Compound; Case; Method; Remark; Result
CdSnAs₂(110) grown on GaSb(110); -; r2SCAN+rVV10 with HSE06 band edges; not checked against measurements; "valence-band offset (CdSnAs₂ minus GaSb) -0.47 eV; conduction-band offset (CdSnAs₂ minus GaSb) -0.90 eV"
InAsP (P content 25%)/CdSSe (Se content 87.5%) on a (110) GaSb substrate; -; HSE06 + spin-orbit coupling; this method failed a lab check: barrier for electrons; conduction-band offset (CdS₀.₁₂₅Se₀.₈₇₅ minus InAs₀.₇₅P₀.₂₅) 0.239 eV
ZrNi₃(101̄0) on VN(100); -; r2SCAN+rVV10; -; "work of separation per unit area 2.61 J m-2; shortest interatomic distance across the interface 1.89 Å; work function of ZrNi₃ minus that of VN 1.16 eV"
H interstitial at the B-type NiSi₂(111)/Si(111) interface; 1.95×10¹⁴ per cm²; r²SCAN; "another sort of site lies lower; an idealized interface; this method failed its lab check"; "segregation energy from bulk Si -1.26 eV; dopant energy at the interface relative to that in bulk NiSi₂ -1.39 eV; site energy inside NiSi₂ with respect to that inside Si 0.13 eV; electron barrier change due to interface doping, ΦBn(doped) − ΦBn(clean) -0.16 eV"
RuO₂(100) on AlP(110); -; r2SCAN+rVV10; -; "shortest interatomic distance across the interface 1.66 Å; interface dipole barrier 0.59 eV"
CuTe(001) on Bi₂O₂Se(101); -; r2SCAN+rVV10; this method failed a lab check: work of separation; work of separation per unit area 0.32 J m-2
Ru₂Si(001) on ilmenite-type CaSnO₃(101̄4); -; r2SCAN+rVV10; this method failed a lab check: work of separation; work of separation per unit area 1.99 J m-2
Pm-3n V3Ge(100) on P4/nmm Ba2OTe(001); -; r2SCAN+rVV10 with HSE06 band edges; this method failed a lab check: a barrier's change between two metals on one substrate; "barrier height ΦBn 0.22 eV; barrier height ΦBp 2.19 eV"
Ra(100) on ferroelectric orthorhombic ZrO₂(100); -; r2SCAN+rVV10; -; "shortest interatomic distance across the interface 2.69 Å; interface dipole barrier -1.34 eV"
InGaAs (In content 25%)/GaAsP (P content 31.25%) on a (110) GaAs substrate; -; HSE06 + spin-orbit coupling; -; "conduction-band offset (GaAs₀.₆₈₇₅P₀.₃₁₂₅ minus In₀.₂₅Ga₀.₇₅As) 0.282 eV; valence-band offset (In₀.₂₅Ga₀.₇₅As minus GaAs₀.₆₈₇₅P₀.₃₁₂₅) 0.247 eV; calculated band gap of In₀.₂₅Ga₀.₇₅As 0.976 eV; calculated band gap of GaAs₀.₆₈₇₅P₀.₃₁₂₅ 1.505 eV"
Im-3m Nb(110) on Cm B4C(010); -; r2SCAN+rVV10 with HSE06 band edges; this method failed a lab check: a barrier's change between two metals on one substrate; "barrier height ΦBn 2.21 eV; barrier height ΦBp 1.57 eV"
Hf₂Au/3C-SiC(001) interface; -; r2SCAN with HSE06 band edges; this method failed its lab check; "barrier height ΦBn 0.33 eV; barrier height ΦBp 1.89 eV"
amorphous Mg0.7Hf0.3O0.95N0.24 on Si; -; r²SCAN; "a learned potential made the glass; this method failed its lab check"; "gate insulator density ρ_ins 5.596 g/cc; optical permittivity of the dielectric 3.796"
Zr₆FeAl₂/BeTe(110) interface; -; r²SCAN; -; interface energy 0.22 J m-2
Tl(101̄0)/Si₃Ge(210) [diamond structure (310)] contact; -; r2SCAN+rVV10 with HSE06 band edges; this method failed a lab check: a barrier's change between two metals on one substrate; "barrier height ΦBn 0.59 eV; barrier height ΦBp 0.24 eV"
monolayer phosphorene on VSe2; -; r2SCAN+rVV10; -; "rigid work of separation 0.318 J m-2; sheet-to-surface distance 3.414 Å; WF of the contact 5.200 eV; vacuum level (VL) shift due to the added sheet -0.074 eV"